First-principles data

According to r2SCAN+rVV10, AgP₂F₁₂ in P1̄ has an effective mass of electrons of 31.00 m₀.
According to DFT-r2SCAN, AuFe₄Nb in F4̄3m has a λ_dip (reflectance) of 460 nm and a R_min at the reflectivity dip of 50 %.
At the DFT-HSE06 level, FeNb4Te4 in Pbam shows a theoretical bandgap energy of 0.00 eV.
At the DFT-r2SCAN level, Ru₂NbHf in Fm3̄m shows a Drude plasma frequency of 4.76 eV, a square root of the mean-square Fermi velocity of 4.15 ×10⁵ m/s, a ρλ of 10.3 ×10⁻¹⁶ Ω m² and a charge-current spin polarization P_j of 5 %.
At the DFT-r2SCAN level, Mo₂TiB₂ in P4/mbm shows an average Bader charge of Ti of 1.32 e, an average Bader charge of Mo of 0.38 e and an average Bader charge of B of -1.04 e.
At the DFT-r2SCAN level, RhPbIO₆ in P312 shows a hole eff. mass (ab plane) of 4.0 m₀ and a hole effective mass along c of 1.9 m₀.
According to DFT-r2SCAN, InAg₆Sb in P6̄m2 has a Sb 5s electron count per atom (filled states) of 1.8, an occupied Sb 5s band centre relative to E_F of -9.45 eV, a Sb 5p electron count per atom (filled states) of 3.8 and an occupied Sb 5p band centre relative to E_F of -3.56 eV.
According to DFT-HSE06, lovozerite-type ZrNa₈Si₆O₁₈ has a theoretical minimum vertical gap between the valence and conduction bands of 6.31 eV and a theoretical SOC-corrected band gap of 6.29 eV.
At the DFT-r2SCAN level, Cr₃Se₈ in R3̄ shows a nearest-neighbour Se–Se distance of 2.39 Å and a nearest-neighbour bond length d(Cr–Se) of 2.51 Å.
At the DFT-r2SCAN level, Ta2Sn in I4/mmm shows an ε′(633 nm) of 7.0 and an imaginary part of the dielectric function at 633 nm of 23.
At the r2SCAN+rVV10 level, C₁₈H₃₆La₂O₁₈S₆ in P1̄ shows a K/G of 2.34, a longitudinal sound velocity v_L of 4.33 km s⁻¹, a speed of sound (transverse waves) of 2.26 km s⁻¹, an average speed of sound of 2.53 km s⁻¹, a T_D of 352 K and a minimum lattice thermal conductivity of 1.1 W/(m K).
According to DFT-r2SCAN, MgSeO₄ in Cmce has a mean Mg Bader volume of 5.0 Å3, a mean Se Bader volume of 7.8 Å3 and a mean O Bader volume of 14.4 Å3.
According to DFT-r2SCAN, Sn₄In₂Ca₃ in C2/m (remark: metallic, and in good metals electrons carry most of the heat) has a K/G of 2.74, a longitudinal sound velocity v_L of 3.41 km s⁻¹, a speed of sound (transverse waves) of 1.69 km s⁻¹, an average speed of sound of 1.89 km s⁻¹, a T_D of 183 K and a minimum lattice thermal conductivity of 0.40 W/(m K).
According to DFT-HSE06, PuCd₂NaO₆ in R3 has a theoretical bandgap energy of 2.85 eV.
At the DFT-r2SCAN level, Gd₆TeO₁₂ in R3̄ shows a magnitude of the Gd spin magnetic moment with spin-orbit coupling of 6.80 Bohr magnetons.
According to r2SCAN+U, CoCmO₃ in R3̄c has an average Bader charge of Co of 1.55 e, an average Bader charge of Cm of 2.13 e and an average Bader charge of O of -1.23 e.